Calculated properties

Task: estimate the PBEsol result for the (010) surface of BaC2 (C2/c) (7.1 Å film) (remark: doubtful: the cells may differ in a second way, such as a distortion that only some of them made, so their differences needn't come from the stated change).
Answer: ionization energy 3.89 eV

Q: What does r2SCAN give for MgZn2O3 (010) (No. 9) (14.5 Å film)?
A: The ionization energy is 5.73 eV.